Calculated properties

orthorhombic Al2 As1 B3 N4 (Imm2); HSE06 (remark: doubtful: it includes the strain energy of another functional's geometry); formation enthalpy: -0.65 eV/atom
Ga4PAs2Sb (I-4); optB88-vdW (remark: doubtful: it includes the strain energy of another functional's geometry); formation enthalpy: -0.28 eV/atom
orthorhombic Ag1 S3 Sc1 Sr1 (Cmcm); AM05 (remark: doubtful: it includes the strain energy of another functional's geometry); formation enthalpy: -1.45 eV/atom
Cd3STe2 (P63mc); HSE06 (remark: doubtful: it includes the strain energy of another functional's geometry); formation enthalpy: -0.62 eV/atom
cubic Co1 Ni7 (Fm-3m); PBEsol; formation enthalpy: 0.01 eV/atom
Li2BaP2 (I4/mmm); PET-MAD-S 1.6 (machine-learned potential); formation enthalpy: -1.03 eV/atom
trigonal Hf1 Pt2 Se3 Te3 (P3m1); PET-OMat-S (machine-learned potential) (remark: doubtful: it includes the strain energy of another functional's geometry); formation enthalpy: -0.52 eV/atom
TlIn3H4O4 (P1); rVV10; formation enthalpy: -0.68 eV/atom